r²SCAN+rVV10 predicts that the reaction N-AlMeCl* + N2H4 → N-AlCl(NHNH2)* + CH4 (co-reactant's ligand exchange; following N-H* + AlMe2Cl → N-AlMeCl* + CH4; the grafted Al is bonded to one N and two NH2 of the surface) on β-Si3N4(0001) with 6.0 NH2 and 6.0 NH per nm² (1.50 nm² cell) (remark: charges from the smooth valence density) has a Bader charge of the reacting Al atom at the transition state of 2.44 e, a Bader charge of the reacting C atom at the transition state of -0.44 e, a Bader charge of the reacting N atom at the transition state of -1.05 e and a Bader charge of the reacting H atom at the transition state of 0.37 e.